Computed values

When HBr on AlN(0001) with F:top-Al = 3:4 (associative (non-dissociative) adsorption at 1.00 nm⁻²) is calculated with r²SCAN+rVV10 (remark: the slab has an unscreened polarization field; at best metastable, as a reacted form is lower in r2SCAN+rVV10; a bond of the surface opens), the length of the shortest adsorbate-to-surface Br-Al bond is 2.46 angstrom, the length of the shortest Br-H···F H-bond, measured from the adsorbate H atom to the acceptor is 1.54 angstrom and the largest change in d(Br–H) from the free to the adsorbed molecule is 0.085 angstrom.